Task: estimate the r2SCAN result for MgRh2Pb intermetallic (space group No. 51).
Answer: density 10.89 g/cm³, energy above competing phases 98 meV/atom, cohesive energy 4.12 eV/atom and states at Fermi level 0.37 per eV per atom

Task: estimate the r2SCAN+rVV10 result for Ir2N (space group P63/mmc).
Answer: density 18.78 g/cm³, energy above competing phases 977 meV/atom, cohesive energy 5.70 eV/atom and states at Fermi level 0.86 per eV per atom

Q: What does r2SCAN+rVV10 give for tantalum sulfide (Ta2S) (space group No. 129)?
A: The density is 12.90 g/cm³, the energy above competing phases is 50 meV/atom, the cohesive energy is 7.28 eV/atom and the states at Fermi level is 0.61 per eV per atom.

Task: estimate the r2SCAN result for magnesium gold tantalum oxide (Mg2Au3TaO6) (space group No. 12).
Answer: density 9.85 g/cm³, energy above competing phases 38 meV/atom and cohesive energy 5.15 eV/atom